First-principles data

| Crystal | Symmetry | Case | Theory | Remark | Result |
|---|---|---|---|---|---|
| Si | - | Li at an interstitial site complexed with O at an interstitial site, charge +1, Cs symmetry, local vibrational mode: the 3rd highest of 4, mainly a stretch of O-Li | DFT-r2SCAN | - | harmonic wavenumber 565 cm-1; harmonic wavenumber (64-site cell, one k-point) 573 cm-1; harmonic wavenumber (¹⁸O in place of ¹⁶O at the defect's O) 558 cm-1 |
| B-Ta2O5 | - | Mo on the Ta site | G₀W₀@r²SCAN + r²SCAN relaxation energies | less sure for a partly filled d or f shell; the host's gap is unsure; not converged with the cell's size; not checked against measurements | transition level above valence band (+1/0) 2.97 eV |
| monoclinic HfO2 | P21/c | Mo at an interstitial site, spin-polarized, total moment 1 μB at charge state -3 and 0 μB at charge state -4 | DD-r²SCAN | one charge is never the lowest (negative U); such values missed their lab check | vertical photoionization energy (electron release from charge -4) 1.44 eV |
| O vacancy near the SiO2/strained-Si0.75Ge0.25(001) interface, strain set by Si | - | 2.7 Å from interface 1 in a-SiO2, coordinated by 2 Si | DFT-HSE06 | one site in one model; one charge is only metastable; not converged with the cell's size; this method missed its lab check; includes rebonding | mass-weighted displacement ΔQ between the charge states (+2/0) 14.2 amu^½ Å |
| freestanding (001)-oriented Hf0.5Zr0.5O2 thin film 6 cation layers thick, cut from the ferroelectric orthorhombic Pca2_1 phase | - | c-axis polarization, plane-by-plane Hf/Zr alternation, 1 extra F⁻ on the + surface and as many F in place of O on the − surface per 26 Å² cell | HSE06 on r²SCAN+rVV10 geometries | this method missed its lab check; the k-mesh can miss a band edge | ionisation energy (from the bulk band edge, polarization's positive face) 7.52 eV; ionisation energy (from the bulk band edge, polarization's negative face) 8.41 eV |
| aqueous conversion of [Ti(C5H7O2)(OH)(H2O)3]²⁺ (octahedral, singlet, ligand bound by 2 carbonyl O) to [TiO(C5H8O2)(H2O)3]²⁺ (octahedral, singlet, ligand bound by 2 carbonyl O, protonated at C) | - | balanced by liquid water; ligand, in any protonation state: acetylacetonate | ωB97M-V/SMD//B3LYP-D4 with 12 explicit outer waters and a learned potential's vibrations | not checked against measurements; unsure by about 10 kJ/mol | standard Gibbs energy change at 25 °C 25.0 kJ/mol |
| Mo(110), with half a layer of O in threefold hollows (2×1) | - | Si atom (bonded to 3 H and N; Si-N 1.73 Å; one of 2 alike) of intact adsorbed trisilylamine, coverage 0.89 per nm² | r²SCAN on r²SCAN+rVV10 geometries | at best metastable, as a reacted form is lower | Bader charge of Si (ground state) 2.72 e; Bader charge of Si (with the core hole, counting its charge) 1.85 e; adsorbate's gain of Bader electrons with the core hole (which overstates the charge transfer) 0.54; range of the initial-state Si 2p3/2 shifts over the like atoms (highest less lowest) 0.12 eV |
| the first transition state in the aqueous cleavage of the Si-N bond of Si(NH2)(OH)2-NHSiH3 (a cluster model of silicon nitride) by HF with H3O⁺ | - | 3 further explicit waters, etchant at 1 mol/L, its parts already together, associative path; at this point: Si-F forms | ωB97M-V/SMD//B3LYP-D4 | - | Si-N Wiberg bond order (bond to the leaving group) 0.84; intrinsic atomic orbital charge on the central Si 1.87 e; intrinsic atomic orbital charge on the leaving N -1.19 e; Si-F Wiberg bond order (forming bond) 0.10 |
| tetragonal Al3Nb | I4/mmm | Cl at an interstitial site, TiAl3 prototype, Pearson symbol tI8 | DFT-r2SCAN | not checked against measurements; may not be converged with the cell's size | formation energy relative to that of Cl's most stable site (extreme Al-rich limit, where a native defect costs no energy) 4.77 eV; formation energy relative to that of Cl's most stable site (extreme Nb-rich limit, where a native defect costs no energy) 2.82 eV; formation energy relative to that of Cl's most stable site (chemical potentials midway between their two extremes) 3.13 eV |
| alpha-quartz SiO2 | - | Hg on the Si site, spin-polarized, total moment 1 μB at charge state +1 and 0 μB at charge state 0 | HISS | it has rearranged away from the named sites; the same atoms are lower as another defect; such values missed their lab check | relaxation energy (charge +1, from the geometry of charge 0) 1.12 eV; Huang Rhys factor (charge +1, from the geometry of charge 0) 35; effective phonon energy (charge +1, along the +1/0 configuration coordinate) 24 meV; relaxation energy (charge 0, from the geometry of charge +1) 1.29 eV; Huang Rhys factor (charge 0, from the geometry of charge +1) 36; effective phonon energy (charge 0, along the +1/0 configuration coordinate) 29 meV |
| hydrogenated amorphous silicon carbide (SiC:H) with 42% H (modelled as Si40C44H60) | - | reaction Si-C + H2 → Si-H + H-C of one molecule with one Si-C bond, at one 1.88 Å bond picked as typical, with the attacked Si bonded to 1 H and 3 C, and the leaving C to 2 H and 2 Si at angles of 108°, 111° and 112° to the bond | r²SCAN on r²SCAN+rVV10 geometries | barely checked against measurements; the glass is a bond-switching model; other bonds change too; probably about 0.2 eV too low, to judge by coupled cluster on molecules | transition-state energy (relative to the free gas and the empty glass) 2.87 eV; activation barrier (from the molecule's lowest state beside the bond) 2.57 eV |
| AlN(0001) with NH2 (θ = 3/4) and NH3 (θ = 1/4) coadsorbed on separate top-layer Al atoms | - | F atom (in CHF2; bonded to C; accepting 2 H bonds from N; one of 2 alike) of reacted CF2 (turned into CHF2 (with H from the slab, on N)), θ = 1.00 nm⁻² | HSE06 ΔSCF on r²SCAN+rVV10 geometries | not checked against measurements; the slab has an unscreened polarization field; other products may be lower | core-level F 1s binding-energy shift (relative to F bonded to C in gaseous CF2) -5.14 eV |